Relaxed structures from a DFT study of an N dangling bond (backed by two Si) near the interface of Si3N4 on Si(001)

They can include metastable forms and reference structures, such as a clean host or a free molecule. Learned potentials proposed many of the starting structures, and made any amorphous part.

A reaction's end (H18N72Si163), relaxed in HSE06:
253
Lattice="11.5491 0 0 0 11.5491 0 0.5542 0.4135 28.1478" pbc="T T T"
N 6.869 3.53 0.037
Si 6.557 8.942 0.029
N 11.413 5.006 0.11
N 6.547 10.629 0.118
H 0.096 5.979 0.261
N 4.045 3.941 0.468
N 4.155 0.219 0.572
Si 9.708 0.45 0.801
Si 9.926 4.548 0.98
Si 9.715 8.471 0.961
Si 2.491 3.46 1.145
Si 5.646 3.799 1.215
Si 2.548 11.518 1.235
Si 2.822 7.722 1.348
Si 5.641 11.407 1.409
Si 5.216 7.83 1.554
Si 9.963 2.362 2.218
Si 2.13 5.657 2.348
Si 9.774 6.387 2.371
Si 5.889 5.805 2.513
Si 9.633 10.202 2.483
Si 5.99 1.912 2.575
Si 2.171 9.64 2.584
Si 2.269 1.804 2.705
Si 5.718 9.676 2.932
Si 8.034 2.157 3.725
Si 0.186 6.052 3.701
Si 0.2 2.146 3.787
Si 7.879 6.049 3.773
Si 0.102 9.881 3.769
Si 3.969 5.77 3.889
Si 7.827 9.847 3.954
Si 4.147 1.928 4.058
Si 3.844 9.736 4.226
Si 0.181 4.107 5.11
Si 7.929 4.076 5.117
Si 0.169 7.923 5.141
Si 0.165 0.222 5.195
Si 7.894 0.268 5.228
Si 7.854 7.885 5.242
Si 4.047 3.926 5.303
Si 3.951 7.698 5.318
Si 4.006 0.123 5.499
Si 9.827 4.057 6.518
Si 9.81 0.178 6.603
Si 2.062 4.03 6.563
Si 6.021 4.03 6.562
Si 2.022 7.846 6.614
Si 5.931 7.837 6.6
Si 9.811 7.858 6.554
Si 2.011 0.202 6.69
Si 6.014 0.185 6.688
Si 9.811 2.15 7.919
Si 9.812 5.947 7.938
Si 5.977 2.147 7.982
Si 2.037 2.154 7.988
Si 2.053 5.931 7.96
Si 5.968 5.931 7.96
Si 2.067 9.766 7.976
Si 5.972 9.754 7.976
Si 9.806 9.766 7.953
Si 4.007 2.155 9.296
Si 7.909 2.15 9.319
Si 7.886 5.948 9.314
Si 11.71 5.932 9.339
Si 4.008 5.956 9.286
Si 7.884 9.738 9.342
Si 4.018 9.773 9.306
Si 11.684 2.151 9.351
Si 11.716 9.744 9.354
Si 4.016 0.185 10.595
Si 7.89 0.183 10.604
Si 11.714 0.175 10.627
Si 3.998 4.071 10.682
Si 7.88 4.066 10.717
Si 11.714 4.061 10.744
Si 4.014 7.845 10.7
Si 7.87 7.818 10.742
Si 11.725 7.817 10.749
Si 5.948 0.222 11.923
Si 2.102 0.204 11.957
Si 5.913 4.085 12.045
Si 9.796 11.672 11.968
Si 2.11 4.08 12.097
Si 9.796 4.073 12.094
Si 2.118 7.83 12.123
Si 5.916 7.827 12.103
Si 9.794 7.783 12.111
Si 5.881 2.125 13.313
Si 9.806 2.059 13.267
Si 2.071 9.856 13.33
Si 5.976 9.87 13.279
Si 2.145 2.102 13.352
Si 9.793 9.759 13.356
Si 2.139 5.93 13.602
Si 5.881 5.912 13.563
Si 9.801 5.918 13.597
Si 7.853 2.021 14.529
Si 11.727 2.025 14.593
Si 4.045 10.02 14.572
Si 7.861 9.74 14.681
Si 11.706 9.779 14.713
Si 4.024 2.19 14.79
Si 7.811 5.846 14.925
Si 11.761 5.926 14.989
Si 4.024 5.92 15.116
Si 7.851 11.723 15.925
Si 4.117 8.218 15.972
Si 11.644 11.727 16.019
Si 4.014 0.278 16.127
Si 7.867 3.738 16.081
Si 11.719 3.79 16.098
Si 7.772 7.869 16.15
Si 11.839 7.981 16.246
Si 3.997 3.801 16.572
H 9.617 9.808 17.124
Si 9.688 0.679 17.281
Si 9.799 3.15 17.284
Si 9.744 8.318 17.306
Si 2.356 8.682 17.396
Si 6.031 11.703 17.389
Si 1.992 11.788 17.399
Si 5.903 8.531 17.463
Si 6.173 3.211 17.648
Si 1.81 3.306 17.733
N 6.08 10.133 18.172
N 2.111 10.247 18.255
N 1.631 1.64 18.477
N 6.28 1.551 18.459
N 2.77 7.434 18.546
N 5.647 7.378 18.736
H 6.374 6.673 18.804
N 9.81 3.992 18.871
N 6.653 4.331 18.944
N 1.341 4.521 18.941
H 11.587 7.192 18.887
H 6.813 10.094 18.889
N 4.021 5.098 19.433
Si 4.175 6.832 19.408
N 11.142 9.884 19.435
Si 9.941 11.149 19.394
Si 1.358 7.335 19.536
Si 9.832 8.712 19.616
Si 8.232 4.065 19.67
Si 11.336 4.242 19.757
Si 1.253 10.149 19.788
Si 0.793 1.364 20.044
N 8.766 10.074 20.121
N 10.684 0.865 20.214
Si 6.421 1.695 20.218
Si 5.375 4.302 20.189
Si 2.475 4.895 20.262
H 10.065 1.643 20.411
N 1.639 8.731 20.547
N 7.83 2.625 20.614
N 5.111 2.708 20.704
N 0.512 2.921 20.655
N 1.746 6.332 20.814
N 1.605 11.535 20.802
H 4.009 10.248 20.884
N 9.308 7.762 20.988
H 6.142 8.673 21.044
N 8.401 5.049 21.082
N 4.156 7.169 21.182
N 10.955 5.06 21.267
N 6.001 0.571 21.507
Si 2.579 7.72 21.529
H 6.528 5.788 21.6
Si 8.365 9.22 21.598
N 5.786 5.105 21.661
Si 9.604 6.15 21.684
N 6.639 9.235 21.732
N 3.098 4.376 21.809
N 4.002 10.405 21.891
Si 11.256 3.483 22.041
Si 8.313 3.59 21.991
Si 4.893 1.796 22.159
Si 4.288 5.701 22.207
Si 2.662 11.478 22.228
Si 5.714 10.582 22.292
N 3.179 1.579 22.36
N 9.792 2.768 22.373
H 11.603 8.738 22.477
Si 2.512 3.109 22.831
H 11.024 11.576 22.808
N 11.314 7.955 23.049
N 2.415 8.079 23.114
N 0.829 3.047 23.214
N 8.98 9.542 23.228
N 9.286 6.419 23.416
N 8.01 3.807 23.701
N 5.446 2.028 23.818
Si 9.823 8.084 23.824
N 2.097 10.844 23.799
N 10.893 11.531 23.816
N 8.23 0.944 23.866
Si 9.118 2.412 23.899
N 4.225 5.942 23.913
Si 1.112 7.427 23.938
N 6.065 10.82 24.003
N 1.371 5.787 24.105
H 4.428 7.927 24.248
Si 9.234 11.079 24.182
Si 2.667 9.255 24.309
Si 6.595 0.878 24.447
N 3.086 3.522 24.373
H 0.614 5.274 24.544
Si 8.398 5.323 24.477
Si 2.838 5.196 24.749
N 4.3 8.831 24.69
Si 11.998 2.749 24.838
Si 0.803 11.545 24.772
N 7.046 6.287 24.891
Si 5.495 5.634 25.018
N 10.291 2.522 25.064
Si 4.469 2.786 25.069
N 1.405 8.444 25.319
Si 5.563 9.769 25.285
N 1.301 1.487 25.533
N 10.1 8.402 25.547
N 5.234 4.134 25.789
N 11.955 4.084 25.907
N 8.807 10.832 25.855
N 9.122 4.886 26.01
N 11.892 10.721 26.144
N 6.579 1.002 26.189
Si 10.314 3.725 26.249
N 3.931 1.72 26.313
N 6.985 8.832 26.281
Si 11.661 9.046 26.253
Si 6.772 7.066 26.443
Si 8.821 9.221 26.351
N 2.82 5.331 26.49
N 4.76 10.57 26.526
N 5.196 6.511 26.565
Si 2.314 1.712 26.941
Si 5.043 0.624 27.001
H 4.038 10.033 26.983
Si 8.001 11.93 27.033
Si 4.445 5.055 27.07
Si 1.426 4.565 27.165
H 10.253 3.242 27.63
Si 8.588 5.081 27.679
N 7.791 6.579 27.693
Si 11.995 11.077 27.822
N 9.031 1.316 27.906
N 2.074 3.175 27.94
N 11.597 9.255 28.018
N 2.034 11.882 27.998
H 7.761 2.977 28.129
H 8.385 7.311 28.069
H 2.996 8.319 28.066
N 8.84 8.995 28.059

A reaction's end (H18N72Si163), relaxed in HSE06:
253
Lattice="11.5491 0 0 0 11.5491 0 0.5542 0.4135 28.1478" pbc="T T T"
N 6.866 3.53 0.036
Si 6.552 8.942 0.032
N 11.406 5.001 0.11
N 6.539 10.629 0.114
H 0.097 5.971 0.264
N 4.04 3.933 0.467
N 4.15 0.214 0.57
Si 9.702 0.449 0.799
Si 9.918 4.549 0.981
Si 9.71 8.469 0.966
Si 2.486 3.455 1.145
Si 5.641 3.798 1.214
Si 2.544 11.514 1.236
Si 2.82 7.72 1.35
Si 5.638 11.407 1.407
Si 5.212 7.83 1.558
Si 9.959 2.361 2.216
Si 2.129 5.655 2.35
Si 9.772 6.386 2.373
Si 5.886 5.803 2.513
Si 9.633 10.202 2.485
Si 5.987 1.912 2.574
Si 2.17 9.638 2.585
Si 2.267 1.8 2.706
Si 5.718 9.678 2.932
Si 8.032 2.157 3.725
Si 0.186 6.053 3.702
Si 0.197 2.146 3.786
Si 7.876 6.049 3.773
Si 0.102 9.882 3.77
Si 3.968 5.77 3.891
Si 7.827 9.849 3.956
Si 4.145 1.928 4.057
Si 3.845 9.737 4.226
Si 0.181 4.107 5.11
Si 7.93 4.076 5.117
Si 0.17 7.924 5.142
Si 0.165 0.223 5.195
Si 7.895 0.27 5.229
Si 7.855 7.885 5.242
Si 4.048 3.926 5.304
Si 3.953 7.699 5.318
Si 4.007 0.124 5.5
Si 9.829 4.058 6.518
Si 9.811 0.18 6.604
Si 2.063 4.031 6.563
Si 6.022 4.031 6.562
Si 2.024 7.848 6.613
Si 5.933 7.84 6.6
Si 9.812 7.859 6.554
Si 2.013 0.204 6.69
Si 6.016 0.187 6.689
Si 9.815 2.152 7.919
Si 9.815 5.949 7.937
Si 5.981 2.149 7.983
Si 2.04 2.156 7.988
Si 2.056 5.933 7.959
Si 5.971 5.933 7.959
Si 2.07 9.769 7.975
Si 5.976 9.757 7.976
Si 9.809 9.769 7.953
Si 4.011 2.158 9.295
Si 7.913 2.154 9.319
Si 11.715 5.935 9.338
Si 4.012 5.959 9.284
Si 7.89 5.951 9.313
Si 7.888 9.741 9.343
Si 4.023 9.777 9.306
Si 11.689 2.154 9.352
Si 11.72 9.747 9.353
Si 4.023 0.188 10.595
Si 7.897 0.187 10.604
Si 11.721 0.178 10.627
Si 4.004 4.074 10.68
Si 7.885 4.07 10.717
Si 11.721 4.065 10.743
Si 4.02 7.848 10.698
Si 7.876 7.821 10.742
Si 11.731 7.82 10.747
Si 5.955 0.228 11.923
Si 2.111 0.208 11.957
Si 5.918 4.09 12.044
Si 9.804 11.678 11.968
Si 2.118 4.083 12.097
Si 9.804 4.079 12.092
Si 2.125 7.833 12.121
Si 5.922 7.831 12.102
Si 9.801 7.787 12.109
Si 5.89 2.131 13.315
Si 9.817 2.067 13.267
Si 2.082 9.858 13.329
Si 5.987 9.875 13.276
Si 2.156 2.106 13.353
Si 9.801 9.764 13.353
Si 2.149 5.935 13.601
Si 5.889 5.916 13.562
Si 9.808 5.923 13.596
Si 7.865 2.037 14.526
Si 11.739 2.03 14.594
Si 4.057 10.029 14.569
Si 7.871 9.747 14.68
Si 11.714 9.784 14.71
Si 4.034 2.198 14.793
Si 7.819 5.846 14.924
Si 11.771 5.925 14.986
Si 4.033 5.922 15.116
Si 7.862 11.736 15.914
Si 4.13 8.225 15.967
Si 11.652 11.73 16.017
Si 4.022 0.284 16.128
Si 7.873 3.746 16.087
Si 11.733 3.793 16.102
Si 7.784 7.872 16.145
Si 11.845 7.982 16.238
Si 4.01 3.806 16.578
H 9.629 9.806 17.13
Si 9.697 0.688 17.276
Si 9.812 3.158 17.283
Si 9.754 8.315 17.306
Si 2.359 8.693 17.378
Si 6.045 11.725 17.378
Si 1.998 11.793 17.399
Si 5.921 8.548 17.455
Si 6.182 3.236 17.665
Si 1.823 3.308 17.741
N 6.128 10.152 18.158
N 2.121 10.248 18.253
N 6.291 1.564 18.449
N 1.631 1.639 18.483
N 2.782 7.432 18.518
N 5.653 7.422 18.756
H 6.933 10.126 18.796
N 9.832 3.991 18.869
N 6.674 4.342 18.946
H 11.61 7.155 18.911
N 1.364 4.52 18.958
H 6.433 6.811 18.976
Si 4.181 6.806 19.337
N 11.15 9.886 19.426
Si 9.946 11.15 19.386
N 4.051 5.101 19.46
Si 1.39 7.325 19.53
Si 9.847 8.71 19.613
Si 8.249 4.073 19.67
Si 11.35 4.243 19.764
Si 1.256 10.151 19.782
Si 0.787 1.363 20.05
N 8.771 10.068 20.105
N 10.679 0.858 20.227
Si 6.414 1.716 20.209
Si 5.444 4.346 20.269
Si 2.509 4.871 20.27
H 10.06 1.635 20.43
N 1.648 8.729 20.536
N 7.821 2.638 20.619
N 5.098 2.713 20.682
N 0.503 2.915 20.662
H 6.323 9.082 20.692
N 1.848 6.347 20.807
N 1.604 11.528 20.803
H 4.023 10.326 20.852
N 9.332 7.773 20.991
N 8.444 5.055 21.06
N 4.179 7.19 21.185
N 10.996 5.083 21.269
N 5.987 0.581 21.495
Si 2.565 7.743 21.548
H 4.985 7.737 21.492
Si 8.384 9.222 21.596
N 6.638 9.273 21.644
N 5.837 5.103 21.7
Si 9.61 6.151 21.678
N 3.047 4.342 21.828
N 4.003 10.392 21.871
Si 11.241 3.49 22.044
Si 8.259 3.638 21.994
Si 4.884 1.814 22.141
Si 2.66 11.467 22.23
Si 4.364 5.518 22.256
Si 5.718 10.606 22.279
N 3.172 1.562 22.363
N 9.762 2.811 22.371
H 11.607 8.779 22.526
Si 2.481 3.076 22.843
H 11.014 11.591 22.807
N 11.321 7.971 23.063
N 2.42 8.078 23.131
N 0.802 3.018 23.221
N 8.964 9.53 23.233
N 9.298 6.418 23.417
N 7.984 3.815 23.716
N 5.434 2.017 23.812
Si 9.823 8.075 23.83
N 2.097 10.833 23.803
N 10.888 11.52 23.814
N 8.224 0.943 23.856
Si 9.097 2.426 23.888
N 4.212 5.921 23.924
Si 1.112 7.422 23.951
N 6.069 10.801 23.99
N 1.358 5.781 24.111
Si 9.225 11.081 24.181
H 4.41 7.889 24.304
Si 2.667 9.252 24.332
Si 6.588 0.873 24.435
N 3.072 3.505 24.376
H 0.596 5.269 24.544
Si 8.388 5.332 24.473
N 4.302 8.821 24.692
Si 11.97 2.732 24.845
Si 2.824 5.178 24.753
Si 0.796 11.537 24.773
N 7.041 6.295 24.899
Si 5.498 5.62 25.017
N 10.264 2.516 25.067
Si 4.463 2.776 25.066
N 1.408 8.435 25.335
Si 5.567 9.76 25.286
N 1.287 1.478 25.537
N 10.096 8.397 25.553
N 5.23 4.121 25.79
N 11.941 4.07 25.911
N 8.8 10.828 25.852
N 9.115 4.898 26.01
N 11.887 10.711 26.145
N 6.572 0.993 26.179
Si 10.294 3.724 26.247
N 3.922 1.712 26.312
N 6.979 8.83 26.284
Si 11.656 9.038 26.261
Si 6.763 7.062 26.449
Si 8.816 9.219 26.354
N 2.809 5.318 26.492
N 4.753 10.567 26.516
N 5.188 6.5 26.564
Si 2.306 1.705 26.941
Si 5.038 0.619 26.998
H 4.038 10.026 26.98
Si 7.994 11.928 27.029
Si 4.438 5.045 27.068
Si 1.415 4.553 27.166
H 10.225 3.245 27.629
Si 8.582 5.085 27.679
N 7.779 6.58 27.703
Si 11.99 11.073 27.823
N 9.023 1.31 27.906
N 2.065 3.166 27.944
N 11.592 9.252 28.024
N 2.029 11.875 27.999
H 7.757 2.977 28.127
H 8.375 7.311 28.077
H 2.991 8.318 28.069
N 8.835 8.997 28.062
